rhombohedral CdCl2(0001)/monoclinic PbTi3O7(001) stack by r²SCAN+rVV10 => work of separation per unit area 0.369 J m-2, shortest nearest-neighbor distance across the interface 2.79 Å, interface dipole potential -0.667 eV
cubic NaCl(110)/orthorhombic LaGaO3(100) stack by r²SCAN+rVV10 => work of separation per unit area 0.964 J m-2, shortest nearest-neighbor distance across the interface 2.30 Å, interface dipole potential -0.185 eV
hexagonal PbI2(0001) [4H polytype]/trigonal HfS2(0001) stack by r²SCAN+rVV10 => work of separation per unit area 0.184 J m-2, shortest nearest-neighbor distance across the interface 3.57 Å, interface dipole potential -0.0466 eV
orthorhombic CrB(010)/orthorhombic V2B3(010) stack by r²SCAN+rVV10 => work of separation per unit area 7.70 J m-2, shortest nearest-neighbor distance across the interface 2.26 Å, Φ(film) − Φ(substrate) -0.0690 eV
hexagonal WN(10-12)/B3 BeTe(100) stack by r²SCAN+rVV10 (remark: this method failed a lab check: work of separation) => work of separation per unit area 2.16 J m-2
triclinic Te3SeO8(001)/SnSe(100) [Pnma] stack by r²SCAN+rVV10 => work of separation per unit area 0.308 J m-2, shortest nearest-neighbor distance across the interface 3.23 Å, interface dipole potential -0.0104 eV
P4/mmm MnIr(112) on Pnma YAlO3(001) by r²SCAN+rVV10 (remark: this method failed a lab check: work of separation) => work of separation per unit area 2.08 J m-2
fcc Cu(111)/trigonal Ni2In3(0001) stack by r²SCAN+rVV10 => work of separation per unit area 2.27 J m-2, shortest nearest-neighbor distance across the interface 2.55 Å, Φ(film) − Φ(substrate) 0.594 eV
cubic RbF(100)/rhombohedral NaLuS2(10-14) stack by r²SCAN+rVV10 => work of separation per unit area 0.750 J m-2, shortest nearest-neighbor distance across the interface 2.19 Å, interface dipole potential -3.16 eV
Cu3Au-type HfIr3(110)/cubic ZnS(110) stack by r²SCAN+rVV10 (remark: this method failed a lab check: work of separation) => work of separation per unit area 2.58 J m-2
bcc Cr(110)/cubic SrS(100) stack, lattice match 2 by r²SCAN+rVV10 (remark: this method failed a lab check: work of separation) => work of separation per unit area 1.22 J m-2
body-centered cubic Li(100)/orthorhombic Ti9Se2(010) stack by r²SCAN+rVV10 => work of separation per unit area 1.43 J m-2, shortest nearest-neighbor distance across the interface 2.54 Å, Φ(film) − Φ(substrate) -0.954 eV
tetragonal HgI2(001)/orthorhombic LaOS(201) stack by r²SCAN+rVV10 => work of separation per unit area 0.299 J m-2, shortest nearest-neighbor distance across the interface 3.02 Å, interface dipole potential 0.217 eV
P-3m1 PtSe2(0001) on R-3c Al2O3(0001) by r²SCAN+rVV10 (remark: this method failed a lab check: work of separation) => work of separation per unit area 0.470 J m-2
cubic NaCl(100)/rhombohedral Bi2Te3(0001) stack by r²SCAN+rVV10 => work of separation per unit area 0.218 J m-2, shortest nearest-neighbor distance across the interface 3.40 Å, interface dipole potential 0.0220 eV
cubic AlAs(100)/B3 BeTe(100) stack, lattice match 2 by r²SCAN+rVV10 => work of separation per unit area 2.68 J m-2, shortest nearest-neighbor distance across the interface 2.25 Å, interface dipole potential -0.371 eV